Simulation summary

CaSrO₄ (space group C2) was studied in HSE06, where its computed E_gap equals 5.1 eV.

Within HISS, Zn₅Cu (space group R32) is found to have a computed E_gap of 0.0 eV.

Al₄SrS₇ (space group C2/c) (-1% uniaxial deformation along [010]) was studied in GLLB-SC, where its computed E_gap equals 5.2 eV.

Within HISS+SOC, GaAgAu₅ (space group P4/mmm) is found to have a computed E_gap of 0.0 eV.